r2SCAN meta-GGA run on monoclinic HfO2 (P2_1/c, #14), point defect Cr(Hf), N↑ − N↓ equivalent to 2 μB at q = 0 and 3 μB at q = -1 (remark: the host also self-traps holes; such barriers missed their lab check, and real ones can be far lower) finished: Marcus barrier height for hole trapping at the defect with charge -1 = 0.01 eV
HSE06 hybrid DFT run on c-Si, Al(Si)-Au(Si) complex, N↑ − N↓ equivalent to 1 μB at q = +1 and 2 μB at q = 0 (remark: the spin is unsure; such barriers missed their lab check, and real ones can be far lower) finished: Marcus barrier height for hole trapping at the defect with charge 0 = 0.02 eV
HSE06 hybrid DFT run on hexagonal GaN, point defect K(Ga), N↑ − N↓ equivalent to 0 μB at q = +2 and 1 μB at q = +1 (remark: the spin is unsure; may be a broken-symmetry spin state; other motions may carry the capture; such barriers missed their lab check, and real ones can be far lower) finished: nonradiative electron capture barrier in the Marcus approximation, charge state +2 before capture = 2.22 eV